a (001)-oriented tetragonal ZrTiGe surface (space group I4/mmm) (22.3 Å slab) was studied in r²SCAN, where its average nearest-neighbor distance equals 2.733 angstrom, its film thickness measured between the outermost atomic centers equals 19.83 angstrom and its minimum nearest-neighbour distance equals 2.695 angstrom.

Within HSE06, a (110)-oriented tetragonal ordered PdIn0.75Al0.25 surface (space group P4/mmm) (8.9 Å slab) (remark: doubtful: it includes the strain energy of another functional's geometry) is found to have a surface energy γ of 1.0 J/m².

a (100)-oriented tetragonal Ba2Sc2Sb2P surface (space group I4/mmm) (12.3 Å slab) was studied in HSE06, where its theoretical band-gap energy equals 0.0 eV.

Within LDA, tetragonal KLi2SbSe4 (space group I-42m) is found to have an electron effective mass m* of 0.55 m_0.

An ultrathin sheet of rhombohedral NbS2H (space group R3m) (1L) was studied in r²SCAN (remark: doubtful: it includes the strain energy of another functional's geometry), where its formation energy equals -1.0 eV/atom.

Within PBEsol, orthorhombic ordered LaPd2Ga0.5Al1.5 (space group C222) is found to have a near-Fermi-level density of states (DOS, window half-width ≈ 0.4 eV) of 0.669 states/eV per atom.

Neutral antisite Y on the Zn sublattice in triclinic Y8IrZn2 (space group P-1) (33-atom cell, chemical potentials of the pure elements) was studied in r²SCAN, where its defect formation enthalpy ΔHf equals 1.9 eV.

Within LDA, trigonal ZrSn2S6 (space group P-31m) is found to have a C33 of 34.63 GPa, a C44 of 11.98 GPa and a VRH Poisson's ratio of 0.273.